## h-BN, vacancy-C pair (V_N–C_B), 0 charge state, lattice parameters fixed at experimental values
r2SCAN meta-GGA results
remark: such values missed their lab check
initial-state N 1s binding-energy shift from the perfect crystal (one atom 3.6 Å from the defect's centre): 0.11 eV